We ran r2SCAN on a silver dopant on a magnesium site in MgNiIn5 (P4/mmm, no. 123) (on 1 of 4 sublattice sites) and found that its lattice parameter along the a axis is 4.470 Å, its unit-cell edge length c is 7.681 Å, its ⟨d⟩ from the doped site to its 12 NNs is 3.179 Å and its change in cell volume per atom is -0.468 %.